Computed values

crystal & symmetry & theory & result \\
\hline
Ac$_{2}$TlRb$_{3}$O$_{6}$ & C2/m & r2SCAN & nearest-neighbour Tl–O distance 2.41 Å; nearest-neighbour Ac–O distance 2.54 Å; nearest-neighbour Rb–O distance 2.89 Å \\
CsNaHfS3 & Cmcm & r2SCAN+rVV10 & nearest-neighbour Hf–S distance 2.32 Å; nearest-neighbour Na–S distance 2.69 Å; nearest-neighbour Cs–S distance 3.52 Å \\